Within r2SCAN+rVV10, Ag2HgSiTe3S in Cm is found to have a density of 6.26 g/cm³, an energy above competing phases of 66 meV/atom and a cohesive energy of 2.98 eV/atom. Zn3BeTe4 in I-42m was studied in r²SCAN, where its density equals 5.51 g/cm³, its energy above competing phases equals 7 meV/atom and its cohesive energy equals 2.70 eV/atom. In2SrS4 in Pnma was studied in r2SCAN+rVV10, where its density equals 4.74 g/cm³, its energy above competing phases equals -46 meV/atom and its cohesive energy equals 4.10 eV/atom. Within r²SCAN, A15 IrTi3 in Pm-3n is found to have a density of 8.90 g/cm³, an energy above competing phases of -29 meV/atom, a cohesive energy of 5.91 eV/atom and a states at Fermi level of 0.94 per eV per atom. CaSiAsP in I212121 was studied in r²SCAN, where its density equals 3.16 g/cm³, its energy above competing phases equals 58 meV/atom and its cohesive energy equals 3.99 eV/atom. Within r²SCAN, Zn2Ir2La in I4/mmm is found to have a density of 11.46 g/cm³, an energy above competing phases of 78 meV/atom, a cohesive energy of 4.76 eV/atom and a states at Fermi level of 0.51 per eV per atom. Pb2UO5 in P21/c was studied in r2SCAN+rVV10, where its density equals 9.22 g/cm³, its energy above competing phases equals 15 meV/atom and its cohesive energy equals 5.64 eV/atom. MoTiB2 in Amm2 was studied in r²SCAN, where its density equals 6.69 g/cm³, its energy above competing phases equals -16 meV/atom, its cohesive energy equals 6.52 eV/atom and its states at Fermi level equals 0.17 per eV per atom. Within r2SCAN+rVV10, Sb2TeS2 in Pnma is found to have a density of 5.23 g/cm³, an energy above competing phases of 34 meV/atom and a cohesive energy of 3.07 eV/atom. Hf3ScN4 in P63/mmc (no spin) was studied in r²SCAN, where its density equals 11.47 g/cm³, its cohesive energy equals 7.23 eV/atom and its states at Fermi level equals 0.235 per eV per atom. Ce2Rh3Bi5 in Cmc21 was studied in r²SCAN, where its density equals 11.11 g/cm³, its energy above competing phases equals 58 meV/atom, its cohesive energy equals 4.12 eV/atom and its states at Fermi level equals 0.45 per eV per atom. Within r²SCAN, A15 Nb3Ge is found to have a density of 8.56 g/cm³, an energy above competing phases of 50 meV/atom, a cohesive energy of 6.13 eV/atom and a states at Fermi level of 1.34 per eV per atom. As measured, Nb3Ge (Pm-3n) has a density of 8.47 g/cm³ (β-W type, X-ray density).